Computed values

compound, symmetry, system, method, remark, result
rock-salt magnesium oxide, -, "complex formed by an O vacancy defect and a B dopant on a Mg site, charge 0, spin 1/2, about Cs symmetry, nucleus: Mg with 5 O at 2.05 to 2.13 Å and 1 B at 2.48 Å, 2.48 Å from the atom with the most spin, mean of 2 alike", DFT-HSE06, -, CQ(²⁵Mg) -0.97 MHz; quadrupolar asymmetry parameter ηQ 0.76; spin density integrated over the atom's Voronoi cell 0.051 electrons; spin-up minus spin-down s occupation in the atom's PAW sphere 0.004 electrons; PAW-sphere p spin population of the atom 0.005 electrons; integrated d spin density inside the atomic PAW sphere 0.001 electrons
wurtzite aluminum nitride, P6_3mc, "complex formed by a Mg dopant on an Al site and a Mg dopant on an Al site, charge -1, spin 1/2, about Cs symmetry, nucleus: Mg with 4 N at 2.00 to 2.07 Å, part of the defect, 2.07 Å from the atom with the most spin", DD-PBE0 on HSE06 geometries, -, CQ(²⁵Mg) 9.43 MHz; spin density integrated over the atom's Voronoi cell 0.009 electrons
monoclinic zirconia, -, "complex formed by a N dopant on an O site and a Mg dopant on a Zr site, charge +2, spin 1/2, on the O site with 3 Zr at a mean 2.09 Å, about C1 symmetry, nucleus: Mg with 4 O at 1.94 to 2.03 Å and 1 N at 2.03 Å, part of the defect, 2.03 Å from the atom with the most spin", PBEsol on HSE06 geometries, -, CQ(²⁵Mg) 11.8 MHz; spin density integrated over the atom's Voronoi cell 0.023 electrons
theta-alumina, C2/m, "complex formed by a Si dopant on an Al site and a Mg dopant on an Al site, charge +1, spin 1/2, on the Al site with 4 O at a mean 1.77 Å and the Al site with 6 O at a mean 1.93 Å, about C1 symmetry, nucleus: Mg with 6 O at 1.98 to 2.12 Å, part of the defect, 2.12 Å from the atom with the most spin", DD-PBE0 on HSE06 geometries, "HSE06, which gave the structure, may spread the hole too far", CQ(²⁵Mg) 6.22 MHz; spin density integrated over the atom's Voronoi cell -0.003 electrons
cubic diamond (carbon), -, "complex formed by a S substitutional and a Mg substitutional, charge +1, spin 1/2, about C3v symmetry, nucleus: Mg with 9 C at 1.82 to 2.24 Å and 1 S at 2.16 Å, part of the defect, 1.82 Å from the atom with the most spin", r²SCAN on HSE06 geometries, -, CQ(²⁵Mg) 24.3 MHz; spin density integrated over the atom's Voronoi cell 0.050 electrons
monoclinic HfO2, P21/c, "C on O's site next to Mg on Hf's site, charge 0, spin 1, on the O site with 3 Hf at a mean 2.08 Å, about C1 symmetry, nucleus: Mg with 6 O at 1.99 to 2.31 Å and 1 C at 2.36 Å, part of the defect, 2.36 Å from the atom with the most spin", PBEsol on HSE06 geometries, "the ground state is unsure; the sign means little, as η is near 1", CQ(²⁵Mg) 3.75 MHz